HSE06-D3(BJ)//r²SCAN+rVV10 run on amorphous SiO2 surface bearing 4.1 OH per square nanometre, etch step (*O)3Si(OH) + HF(g) → (*O)3SiF + H2O(g) (HF replacing OH), starting geometry around one Si atom: Si-O bonds of 1.60, 1.63, 1.64 and 1.64 Å, in a cell of 1.45 nm² (remark: r2SCAN+rVV10 missed its lab check on barriers; one patch of a glass that a learned potential made; one site of one small amorphous model; the surface is metastable, as it has a lower form) finished: E(TS) − E(adsorbed state) = 1.33 eV, apparent activation barrier relative to the separated reactants = 0.80 eV, backward barrier from the adsorbed product state = 1.22 eV
HSE06-D3(BJ)//r²SCAN+rVV10 run on otherwise H-covered 4H-SiC(11-20), reaction SiH4(g) → SiH3* + H* (dissociative adsorption; SiH3 goes to the C atom and H to the Si atom) at two bonded surface atoms (bare Si and bare C), 1.07 nm² cell (remark: r2SCAN+rVV10 missed its lab check on barriers) finished: barrier height referenced to the adsorbed state = 0.09 eV, relative energy of the transition state (zero = separated reactants) = -0.44 eV, reverse reaction barrier = 2.53 eV, energetic span of the reaction path (largest rise from any state to a later one) = 0.09 eV
r²SCAN+rVV10 run on H-terminated Si(110) (one H per top-layer Si atom), reaction PCl3 → PCl2* + Cl* (opening one of the surface's Si-Si bonds), 1.25 nm² of surface per supercell (remark: this method missed its lab check on barriers) finished: surface reaction barrier starting from the adsorbed state = 2.26 eV, ΔETS (vs. separated reactants) = 1.96 eV
r²SCAN+rVV10 run on amorphous Al2O3 with 7.2 OH per nm², reaction imidazole → N2C3H3* + H* (by N-H scission), 1.11 nm² cell (remark: this method missed its lab check on barriers; one patch of a glass that a learned potential made; the slab has a lower form) finished: surface reaction barrier starting from the adsorbed state = 1.75 eV, ΔETS (vs. separated reactants) = 0.20 eV
ωB97M-V//r²SCAN+rVV10 run on β-Si3N4(0001) surface terminated with 6.0 Si-H and 6.0 NH groups per nm², reaction Si-H* + aniline → Si-NHPh* + H2, 1.50 nm² of surface per supercell (remark: r2SCAN+rVV10 missed its lab check on barriers) finished: surface reaction barrier starting from the adsorbed state = 2.51 eV, ΔETS (vs. separated reactants) = 1.80 eV
HSE06-D3(BJ)//r²SCAN+rVV10 run on bare monoclinic ZrO2(-111) slab, etch step CH2F2(g) → CH2F (on 1 O) + F (on 1 Zr) (CH2F2 breaking its C-F bond), simulation box with 1.33 nm² in-plane area (remark: not checked against measurements) finished: E_act (adsorbed reactants → TS) = 1.56 eV, transition state energy ETS referenced to the free reactants = 0.86 eV, activation energy of the reverse reaction = 2.97 eV, overall Ea (max. rise from any state to a later state) = 1.56 eV
r²SCAN on r²SCAN+rVV10 geometries run on hydrogenated amorphous silicon nitride (SiN:H) with 20% H (modelled as Si44N62H26), reaction Si-H + H2 → Si-H + H2 of one molecule with one Si-H bond, at the bond with the lowest transition state found (remark: barely checked against measurements; the glass is a bond-switching model; probably about 0.2 eV too low, to judge by coupled cluster on molecules) finished: Ea (from the molecule's lowest state next to the bond) = 1.86 eV
rev-vdW-DF2//r²SCAN+rVV10 run on clean Cu(111), reaction SiMe2(nBu)(NMe2) → SiMe2(nBu)* + NMe2* (SiMe2(nBu)(NMe2) = butyl(dimethylamino)dimethylsilane), 1.48 nm² of surface per supercell (remark: r2SCAN+rVV10 missed its lab check on barriers) finished: surface reaction barrier starting from the adsorbed state = 1.86 eV, ΔETS (vs. separated reactants) = 0.91 eV